Computed values

| compound | space group | theory | band center of the strongest IR absorption [cm⁻¹] | intensity of the strongest infrared line [km/mol] | total intensity of the IR-active modes [km/mol] | maximum polar LO phonon wavenumber [cm⁻¹] |
|---|---|---|---|---|---|---|
| HgZnSe2 | #33 | r2SCAN+rVV10 and r2SCAN | 161 | 107 | 730 | 234 |
| GeAsTe3 | P-31m | r2SCAN+rVV10 and r2SCAN | 52 | 875 | 2295 | 235 |
| Mg2Nb2O7 | P-1 | r²SCAN | 658 | 1778 | 11693 | 942 |
| Y2O2(CO3) | Cmcm | r²SCAN | 1481 | 1867 | 6971 | 1577 |
| AgBiMo2O8 | #82 | r²SCAN | 726 | 4388 | 13382 | 878 |
| NiInGaO4 | #74 | r2SCAN+U and HSE06 | 395 | 966 | 4163 | 691 |
| åkermanite (dicalcium magnesium disilicate) | - | r²SCAN | 940 | 1289 | 7095 | 1095 |
| Mg2SiSe4 | #121 | r2SCAN+rVV10 and r2SCAN | 289 | 733 | 2132 | 461 |
| Ag2NiGaF7 weberite | - | r2SCAN+U and HSE06 | 517 | 324 | 2309 | 585 |
| lutetium stannate (Lu2Sn2O7) | #227 | r²SCAN | 340 | 3762 | 8025 | 708 |
| CsAlBr4 | Pnma | r2SCAN+rVV10 and r2SCAN | 389 | 243 | 798 | 438 |
| YAG (yttrium aluminium garnet) | #230 | r²SCAN | 453 | 3048 | 15327 | 856 |
| SrAg2SnSeS3 | #1 | r2SCAN+rVV10 and r2SCAN | 352 | 295 | 1896 | 370 |
| La2Pd2O5 | #84 | r²SCAN | 339 | 1398 | 5874 | 592 |
| MgZn2IrO6 | #146 | r2SCAN and HSE06 | 504 | 2303 | 11038 | 737 |
| epidote (Ca2FeAl2Si3O12(OH)) | - | r2SCAN+U and HSE06 | 929 | 1783 | 17680 | 3547 |